First-principles data

According to HSE06 on r²SCAN geometries, a Zn atom (bonded to 4 O; 3.27 Å from the defect) at an O vacancy holding two H (charge 0; as two H on metals; the missing O was bonded to 2 Ga and 1 Zn; nearest metals Ga at 1.9 Å, Zn at 2.1 Å, Ga at 2.5 Å, Ga at 3.1 Å and Zn at 3.4 Å) in InGaZnO4 (amorphous) (remark: such values missed their lab check; a learned potential made the glass) has a quadrupole coupling C_Q of ⁶⁷Zn of 25.7 MHz.